Simulation summary

Compound, Space group, System, Method, Remark, Result
low-density a-InGaZnO4 (ρ = 5.24 g/cm³), -, "O atom (bonded to 1 In and 3 Zn at 1.96 to 2.14 Å), quenched structure 4, no defects", HSE06 on r2SCAN geometries, such values missed their lab check; a learned potential made the glass, oxygen-17 quadrupolar coupling C_Q 2.35 MHz
rutile tin dioxide, "P4_2/mnm, no. 136", "Na at an interstitial site, growth conditions chosen to minimise the dopant's formation energy, Na chemical potential -1.57 eV referenced to the element", r2SCAN with HSE06 band edges + a hydrogenic model with r2SCAN's band mass, a lower state may be missing; not checked against measurements, defect formation energy at the valence band maximum (q = 0) 2.15 eV
otherwise H-covered Si(001)-2×1, -, "reaction C2H4(g) → C2H4* (addition to dangling bonds; one C atom bonds to each site) at the two atoms of one dimer (bare Ge and bare Ge), 2.36 nm² cell", RPBE//r2SCAN+rVV10, not checked against measurements, "adsorption energy before reaction (negative if bound) -0.08 eV; reaction energy ΔE, separated reactants → product -0.79 eV"
Pca2_1 ZrO2 (110) slab in vacuum (8 cation layers), -, "polarization along c, chlorine substituted for oxygen 2:1 on both surfaces, 1 O replaced per surface per 37 Å² cell", one-shot HSE06 on r2SCAN+rVV10 orbitals and geometries, not checked against measurements; the k-mesh can miss a band edge, E_vac − E_VBM averaged over both surfaces 9.02 eV; electron affinity averaged over both surfaces 3.95 eV; computed energy band gap (counting any surface states) 5.07 eV
TiBr4(s), -, "molecular crystal, space group Pa-3, 8 formula units per primitive cell", PBE0-D4//rev-vdW-DF2, the same calculation in rev-vdW-DF2 missed its lab check on differences between like compounds, magnitude of the static lattice energy (vibrations neglected) 72.5 kJ mol⁻¹; latent heat of sublimation at 298 K 67.5 kJ mol⁻¹; D4 dispersion correction to the static sublimation energy 80.5 kJ mol⁻¹
cubic Si (silicon), "Fd-3m, no. 227", "Pb dopant on the Si lattice site at the Shockley partial with 30° between its line and Burgers vector, Burgers vector 1/6⟨112⟩, line along ⟨110⟩, glide plane (111), core structure: glide set, with its core atoms paired along the line, one defect per 15.4 Å of line", r²SCAN, this method missed its lab check, "defect–dislocation binding energy at EF = EV + 0.14 eV, positive for attraction 0.41 eV; defect–dislocation binding energy at EF = EV + 0.73 eV, positive for attraction 0.41 eV"
CH2CHCCH* dissociation to CH2CHCC* + H* at the (321) surface of molybdenum, -, -, harmonic transition-state theory on r2SCAN+rVV10//rev-vdW-DF2, the same calculation in rev-vdW-DF2 missed its lab check on barriers, "log₁₀ of the forward rate constant kf (s⁻¹) at 200 °C 5.5; log₁₀ of the forward rate constant kf (s⁻¹) at 300 °C 6.9; log₁₀ of the forward rate constant kf (s⁻¹) at 400 °C 7.9; log₁₀(k_−1/s⁻¹), reverse step, per site with θ = 1 for each reacting adsorbate, T = 300 °C 4.1; log10 of the reactive sticking probability at 300 °C 0.0"
an isolated pair of neutral B and Te atoms, -, "lowest electronic state found, relative to the separate atoms", scalar-relativistic r2SCAN, not checked against measurements, pair interaction energy at an interatomic distance of 0.45 Å 773.4 eV; pair interaction energy at an interatomic distance of 0.5 Å 582.5 eV; pair interaction energy at an interatomic distance of 0.6 Å 336.8 eV; pair interaction energy at an interatomic distance of 0.7 Å 201.6 eV; pair interaction energy at an interatomic distance of 0.8 Å 125.5 eV; pair interaction energy at an interatomic distance of 0.9 Å 80.85 eV